Calculated properties

According to DD-RSH-CAM, Ga_Sn in rutile SnO₂ in P4₂/mnm has a gallium displacement from the lattice site in the +1 charge state of 0.28 Å.